{"compound": "tetragonal Fe8Ni", "space_group": "I4/mmm", "method": "r2SCAN", "magnetisation [T]": 2.48, "spin polarisation at Fermi level [%]": -38}
{"compound": "InSnCl3", "space_group": "R-3", "method": "r2SCAN+rVV10", "electron mass (in the ab plane) [m_e]": 1.1, "electron mass (along c) [m_e]": 0.74}